When interstitial Pt in InAl3As4 (P-43m) (an ordered alloy) is calculated with r2SCAN, the minimum Pt–As interatomic distance in charge state +2 is 2.27 angstrom, the minimum Pt–As interatomic distance in charge state +1 is 2.35 angstrom and the minimum Pt–Al interatomic distance in charge state -1 is 2.42 angstrom.
When Pt_Al in ordered Ga₀.₈₇₅Al₀.₁₂₅As (F4̄3m) (alloy with an ordered atomic arrangement) is calculated with DD-RSH-CAM, the minimum Pt–As interatomic distance in charge state +1 is 2.40 angstrom, the Pt off-site displacement, q = +1 is 0.10 angstrom, the minimum Pt–As interatomic distance in charge state 0 is 2.40 angstrom, the Pt off-site displacement, q = 0 is 0.09 angstrom, the minimum Pt–As interatomic distance in charge state -1 is 2.43 angstrom and the Pt off-site displacement, q = -1 is 0.11 angstrom.